First-principles data

Compound  Space group  Case  Method  Remark  Result
CsVP$_2$S$_7$  C2, no. 5  -  DFT-HSE06  -  computed largest gap near E$_F$ 2.357 eV; computed HOMO-LUMO gap 2.357 eV; maximum spin magnetic moment on a single atom 1.843 μ_B
Ti2CF2  -  neutral Ti vacancy in a sheet, 45-atom cell, from the pure elements  r2SCAN+D3(BJ)-ATM  doubtful  formation energy 3.4 eV
Hf2ZrTiN2  Amm2  (010) surface, 15.0 Å film  DFT-r2SCAN  -  DOS near E$_F$ (about ±0.2 eV) 0.660 states/eV per atom
RhAsP(110) slab  P2$_1$/c, no. 14  slab thickness = 8.0 Å  DFT-HSE06  -  computed band gap 0.0 eV
NbCo$_2$Ni$_2$Ag  Imm2, no. 44  -  DFT-HSE06  doubtful: it includes the strain energy of another functional's geometry  formation energy referenced to the F$\bar{4}$3m phases of NbCo$_4$Ag and NbNi$_4$Ag -5.017 meV per atom
Mg$_5$Zn$_4$Al$_4$(101) slab  I4/m, no. 87  slab thickness = 11.3 Å  DFT-HSE06  -  work function φ 3.8 eV
YSc$_2$PtGa$_3$Ge$_2$(010) slab  Amm2, no. 38  slab thickness = 5.9 Å  DFT-HSE06  -  computed band gap 0.0 eV
Ag$_7$Cu$_2$(100) slab  P$\bar{1}$, no. 2  slab thickness = 14.4 Å  HISS  -  computed band gap 0.0 eV
Ru3AuAl4  Pmmm  -  DFT-HSE06  -  DOS near E$_F$ (about ±0.4 eV) 0.155 states/eV per atom
InAl$_2$BP$_4$  Amm2, no. 38  -  DFT-HSE06  -  average volume per atom 19 Å^3/atom
LiFeAl$_2$O$_6$(010) slab  C2/m, no. 12  slab thickness = 16.8 Å  r2SCAN+rVV10  not the ground state; doubtful: it includes the strain energy of another functional's geometry  γ$_{surf}$ 1.7 J/m2
BiSb$_3$Ge$_2$O$_{10}$  P1, no. 1  -  MACE-MPA-0+D3(BJ) (machine-learned potential)  -  average volume per atom 15 Å^3/atom